Crystal & Space group & Case & Method & Remark & Calculated energy gap [eV] \\
\hline
tungsten ruthenium germanide (WRu$_{3}$Ge$_{4}$) & R3, No. 146 & - & DFT-HSE06 & - & 0.00 \\
Nb-Co-Ni-Al compound Nb$_{4}$CoNi$_{5}$Al$_{2}$ & Amm2, No. 38 & - & DFT-HSE06 & - & 0.00 \\
W-Ru-Cu compound W$_{2}$Ru$_{5}$Cu & Amm2, No. 38 & - & DFT-HSE06 & - & 0.00 \\
sodium lithium iridium oxide (Na$_{2}$Li$_{2}$IrO$_{4}$) & C2/m, No. 12 & (001) surface, 6.0 Å thick film & DFT-HSE06 & doubtful: a missing or small moment may come from starting with too little spin, or none & 0.00 \\